Calculations on the aqueous cleavage of the Si-O bond of Si(CH3)2(OH)-OSi(OH)3 (a cluster model of a low-k organosilicate) by F⁻ (3 further explicit waters, etchant at 1 mol/L, direct path with no adduct) with PBE0-D3(BJ)/SMD//B3LYP-D4 (remark: this method missed its lab check) yield a ΔG of the reactant complex vs. separated reactants (25 °C) of -2.8 kJ mol⁻¹, a ΔG‡ relative to separated reactants (Si-F forming, Si-O breaking, 25 °C) of 110.4 kJ mol⁻¹ and a G(product complex) − G(separated reactants) at 25 °C of 25.1 kJ mol⁻¹. With r2SCAN-D4/SMD//B3LYP-D4, we obtain for the hydrolysis of the Si–C bond of Si(OH)F$_{2}$-CH$_{3}$ (a low-k organosilicate cluster model) in aqueous solution (+3 explicit H2O, pure H2O, associative) (remark: this method missed its lab check) a ΔG of the reactant complex vs. separated reactants (25 °C) of 11.4 kJ mol⁻¹, a G(TS1) − G(separated reactants) for Si–O formation at 25 °C of 42.9 kJ mol⁻¹, a Gibbs energy of the addition intermediate at 25 °C measured from the isolated reactants of 36.8 kJ mol⁻¹, a ΔG‡ of TS2 for Si–C cleavage with 2 H transfers at 25 °C, measured from the separated reactants of 145.6 kJ mol⁻¹ and a G(product complex) − G(separated reactants) at 25 °C of -80.1 kJ mol⁻¹. Calculations on the aqueous cleavage of the Si-O bond of Si(OH)3-OSiH3 (a cluster model of SiO2) by water (helped by acetic acid) (3 additional explicit H₂O, etchant at 1 mol L⁻¹, associative reaction path) with PBE0-D3(BJ)/SMD//B3LYP-D4 (remark: this method missed its lab check) yield a ΔG of the reactant complex vs. separated reactants (25 °C) of 6.5 kJ mol⁻¹, a G(TS1) − G(separated reactants) for Si–O formation at 25 °C of 62.9 kJ mol⁻¹, a free energy of intermediate 1 (adduct) at 25 °C with respect to the separated reactants of 56.1 kJ mol⁻¹, a G(TS2) − G(separated reactants) for H transfer at 25 °C of 69.8 kJ mol⁻¹, a ΔG(IM2) relative to isolated reactants (adduct, T = 25 °C) of 72.0 kJ mol⁻¹ and a ΔG(INT3, adduct) vs. separated reactants at 25 °C of 71.7 kJ mol⁻¹. With PBE0-D3(BJ)/SMD//B3LYP-D4, we obtain for Si–Ge oxidation by HO$_{2}$⁻(aq) in SiGe modeled as the SiH(GeH$_{3}$)(SiH$_{3}$)-GeH$_{3}$ cluster (multistep oxidation in 1 M etchant with 3 extra explicit solvent waters) (remark: this method missed its lab check) a ΔG of the reactant complex vs. separated reactants (25 °C) of 17.7 kJ mol⁻¹, a G(TS1) − G(separated reactants) for Si–O formation at 25 °C of 42.4 kJ mol⁻¹, a Gibbs energy of the addition intermediate at 25 °C measured from the isolated reactants of 23.0 kJ mol⁻¹, a free energy of the second transition state (formation of the Ge-O bond with cleavage of the Si-Ge and O-O bonds) with respect to the isolated reactants at 25 °C of 47.4 kJ mol⁻¹ and a G(product complex) − G(separated reactants) at 25 °C of -387.7 kJ mol⁻¹. With DLPNO-CCSD(T)/CBS//B3LYP-D4 plus ωB97M-V/SMD solvation, we obtain for the reaction of GeH$_{3}$-OH with HF in water that breaks the Ge-O bond (3 additional explicit H₂O, etchant at 1 mol L⁻¹, associative reaction path) (remark: this method missed its lab check) a ΔG of the reactant complex vs. separated reactants (25 °C) of 19.2 kJ mol⁻¹, a free energy of intermediate 1 (adduct) at 25 °C with respect to the separated reactants of 83.4 kJ mol⁻¹, a ΔG(IM2) relative to isolated reactants (adduct, T = 25 °C) of 13.5 kJ mol⁻¹ and a G(product complex) − G(separated reactants) at 25 °C of 14.4 kJ mol⁻¹. With LC-ωPBE-D3(BJ)/SMD//B3LYP-D4, we obtain for the aqueous cleavage of the Si-O bond of Si(OH)3-OPO(OH)2 (a cluster model of phosphosilicate glass) by H3PO4 (3 further explicit waters, etchant at 1 mol/L, associative path) (remark: this method missed its lab check) a ΔG of the reactant complex vs. separated reactants (25 °C) of -7.2 kJ mol⁻¹, a G(TS1) − G(separated reactants) for Si–O formation at 25 °C of 17.9 kJ mol⁻¹, a Gibbs energy of the addition intermediate at 25 °C measured from the isolated reactants of 12.2 kJ mol⁻¹, a Gibbs free energy change ΔG on going from the separated reactants to the second TS (Si–O scission) at 25 °C of 21.5 kJ mol⁻¹ and a G(product complex) − G(separated reactants) at 25 °C of -1.4 kJ mol⁻¹. Calculations on the silicon nitride wet-etch step in which aqueous H$_{3}$O⁺ breaks the Si-N bond of the model cluster SiF$_{3}$-NHSiH$_{3}$ by acid hydrolysis (3 additional explicit H₂O, etchant at 1 mol L⁻¹, associative reaction path) with LC-ωPBE-D3(BJ)/SMD//B3LYP-D4 (remark: this method missed its lab check; probably too high, as the hydronium must stay beside the bond) yield a ΔG of the reactant complex vs. separated reactants (25 °C) of 36.9 kJ mol⁻¹, a G(TS1) − G(separated reactants) for Si–O formation at 25 °C of 55.9 kJ mol⁻¹, a free energy of intermediate 1 (adduct) at 25 °C with respect to the separated reactants of 47.0 kJ mol⁻¹, a TS2 free energy vs. free reactants (2 H transfers, 25 °C) of 47.5 kJ mol⁻¹ and a G(product complex) − G(separated reactants) at 25 °C of -25.8 kJ mol⁻¹. With ωB97M-V/SMD//B3LYP-D4, we obtain for the aqueous cleavage of the Si-O bond of Si(OH)3-OB(OH)3⁻ (a cluster model of borosilicate glass) by F⁻ (3 additional explicit H₂O, etchant at 1 mol L⁻¹, associative reaction path) (remark: this method missed its lab check; continuum solvation is poor at so high a charge) a ΔG of the reactant complex vs. separated reactants (25 °C) of 20.3 kJ mol⁻¹, a G(TS1) − G(separated reactants) for Si–F formation at 25 °C of 56.6 kJ mol⁻¹, a free energy of intermediate 1 (adduct) at 25 °C with respect to the separated reactants of 51.1 kJ mol⁻¹, a ΔG(IM2) relative to isolated reactants (adduct, T = 25 °C) of 75.3 kJ mol⁻¹, a ΔG‡ for Si-O bond cleavage via TS3 measured from the separated reactants at 25 °C of 81.0 kJ mol⁻¹ and a G(product complex) − G(separated reactants) at 25 °C of 39.8 kJ mol⁻¹. With LC-ωPBE-D3(BJ)/SMD//B3LYP-D4, we obtain for the cleavage of the Si–Ge bond by aqueous OH⁻ in the SiH$_{2}$(OH)-Ge(SiH$_{3}$)$_{3}$ cluster model of SiGe (direct reaction in 1 M etchant without forming an adduct, 3 extra explicit solvent waters) (remark: this method missed its lab check) a ΔG of the reactant complex vs. separated reactants (25 °C) of -11.5 kJ mol⁻¹, a Gibbs free energy of the first transition state (Si–O formation, Si–Ge cleavage and H transfer) relative to the separated reactants at 25 °C of 54.1 kJ mol⁻¹, a ΔG(separated reactants → intermediate) at 25 °C, with the bond cleaved and a new substituent on the central atom of -35.1 kJ mol⁻¹, a G(TS2) − G(separated reactants) for H transfer at 25 °C of -7.3 kJ mol⁻¹ and a G(product complex) − G(separated reactants) at 25 °C of -69.1 kJ mol⁻¹. With r2SCAN-D4/SMD//B3LYP-D4, we obtain for hydrolysis of the Ge–O bond of Ge(OH)$_{3}$-OSiH$_{3}$ (a cluster model of SiGe oxide) in aqueous solution (+3 explicit H2O, pure H2O, associative) (remark: this method missed its lab check) a ΔG of the reactant complex vs. separated reactants (25 °C) of 8.4 kJ mol⁻¹, a G(TS1) − G(separated reactants) for Ge–O formation at 25 °C of 24.4 kJ mol⁻¹, a free energy of intermediate 1 (adduct) at 25 °C with respect to the separated reactants of 18.6 kJ mol⁻¹, a ΔG(IM2) relative to isolated reactants (adduct, T = 25 °C) of 34.0 kJ mol⁻¹, a ΔG(INT3, adduct) vs. separated reactants at 25 °C of 35.4 kJ mol⁻¹ and a G(product complex) − G(separated reactants) at 25 °C of 15.0 kJ mol⁻¹. With LC-ωPBE-D3(BJ)/SMD//B3LYP-D4, we obtain for the aqueous-phase attack of the OH⁻ ion that cleaves the Si–N bond of SiF$_{3}$-NH$_{2}$ (a cluster representing silicon nitride) (3 additional explicit H₂O, etchant at 1 mol L⁻¹, associative reaction path) (remark: this method missed its lab check) a ΔG of the reactant complex vs. separated reactants (25 °C) of 38.0 kJ mol⁻¹, a G(TS1) − G(separated reactants) for Si–O formation at 25 °C of 45.9 kJ mol⁻¹, a free energy of intermediate 1 (adduct) at 25 °C with respect to the separated reactants of 13.1 kJ mol⁻¹, a ΔG(IM2) relative to isolated reactants (adduct, T = 25 °C) of -62.5 kJ mol⁻¹, a relative Gibbs energy of the third transition state (hydrogen transfer, 25 °C, separated reactants = 0) of -27.4 kJ mol⁻¹ and a ΔG(INT3, adduct) vs. separated reactants at 25 °C of -43.3 kJ mol⁻¹. With ωB97M-V/C-PCM//B3LYP-D4, we obtain for the aqueous cleavage of the Ga-N bond of Ga(OH)2(H2O)-NHGa(OH)2(H2O) (a cluster model of GaN) by H3PO4 (3 further explicit waters, etchant at 1 mol/L, a path on which the metal first binds the new group) (remark: this method missed its lab check; includes the metal's uptake of water; the metal may hold too few waters; forms with a further bridge, which can be much lower, were left out) a ΔG of the reactant complex vs. separated reactants (25 °C) of -3.6 kJ mol⁻¹, a ΔG(INT) relative to isolated reactants (bond unbroken, new metal-bound group other than H₂O, T = 25 °C) of -58.2 kJ mol⁻¹, a Gibbs free energy ΔG at 25 °C of the second transition state, in which the Ga–N bond breaks and H is transferred, referenced to infinitely separated reactants of 17.7 kJ mol⁻¹ and a G(product complex) − G(separated reactants) at 25 °C of -61.0 kJ mol⁻¹. With ωB97M-V/SMD//B3LYP-D4, we obtain for Si-N bond breaking by H2O (H$_{2}$SO$_{4}$-assisted, aqueous, Si3N4 cluster model Si(OH)$_{3}$-NH$_{2}$) (3 extra explicit H2O, [preassociated etchant] = 1 M, associative mechanism) (remark: this method missed its lab check) a ΔG of the reactant complex vs. separated reactants (25 °C) of -12.8 kJ mol⁻¹, a G(TS1) − G(separated reactants) for Si–O formation at 25 °C of -11.5 kJ mol⁻¹, a free energy of intermediate 1 (adduct) at 25 °C with respect to the separated reactants of -30.8 kJ mol⁻¹, a G(TS2) − G(separated reactants) for H transfer at 25 °C of -17.2 kJ mol⁻¹, a ΔG(IM2) relative to isolated reactants (adduct, T = 25 °C) of -19.0 kJ mol⁻¹ and a Gibbs free energy of TS3 (Si-N bond cleavage and H transfer) relative to the separated reactants at 25 °C of -3.9 kJ mol⁻¹. With PBE0-D3(BJ)/SMD//B3LYP-D4, we obtain for the cleavage of the Si-N bond in Si(OH)$_{3}$-NH$_{2}$ (Si3N4 cluster model) by aqueous F⁻ in the presence of NH$_{4}$⁺ (3 extra explicit H2O, [preassociated etchant] = 1 M, associative mechanism) (remark: this method missed its lab check) a ΔG of the reactant complex vs. separated reactants (25 °C) of 13.5 kJ mol⁻¹, a G(TS1) − G(separated reactants) for Si–F bond formation with H transfer at 25 °C of 42.4 kJ mol⁻¹, a Gibbs energy of the addition intermediate at 25 °C measured from the isolated reactants of -14.1 kJ mol⁻¹, a Gibbs free energy change ΔG on going from the separated reactants to the second TS (Si–N scission) at 25 °C of 0.2 kJ mol⁻¹ and a G(product complex) − G(separated reactants) at 25 °C of -26.0 kJ mol⁻¹. Calculations on the aqueous oxidation of the Si-Si bond of Si(SiH3)(PH2)(OH)-SiH3 (a cluster model of silicon with phosphorus) by H2O2 (multistep oxidation in 1 M etchant with 3 extra explicit solvent waters) with ωB97M-V/C-PCM//B3LYP-D4 (remark: this method missed its lab check) yield a ΔG of the reactant complex vs. separated reactants (25 °C) of 26.2 kJ mol⁻¹, a relative Gibbs free energy of TS1 (Si-O bond forming and 2 H transfers, 25 °C, separated reactants set to zero) of 118.0 kJ mol⁻¹, a Gibbs energy of the addition intermediate at 25 °C measured from the isolated reactants of 77.2 kJ mol⁻¹, a free energy of the second transition state (formation of the Si-O bond, cleavage of the Si-Si and O-O bonds and 2 hydrogen transfers) with respect to the isolated reactants at 25 °C of 90.6 kJ mol⁻¹ and a G(product complex) − G(separated reactants) at 25 °C of -511.5 kJ mol⁻¹. Calculations on the cleavage of the Ge–O bond by aqueous F⁻ in the GeCl$_{2}$(OH)-OGeH$_{3}$ cluster model of GeO$_{2}$ (3 additional explicit H₂O, etchant at 1 mol L⁻¹, associative reaction path) with LC-ωPBE-D3(BJ)/SMD//B3LYP-D4 (remark: this method missed its lab check) yield a ΔG of the reactant complex vs. separated reactants (25 °C) of 21.9 kJ mol⁻¹, a G(TS1) − G(separated reactants) for Ge–F formation at 25 °C of 32.6 kJ mol⁻¹, a free energy of intermediate 1 (adduct) at 25 °C with respect to the separated reactants of 4.7 kJ mol⁻¹, a ΔG(separated reactants → transition state 2) for forming the Ge–O bond at 25 °C of 24.5 kJ mol⁻¹, a ΔG(IM2) relative to isolated reactants (adduct, T = 25 °C) of 18.3 kJ mol⁻¹ and a free energy at 25 °C of the third activated complex (3 hydrogen transfers) with the separated reactants taken as zero of 43.9 kJ mol⁻¹.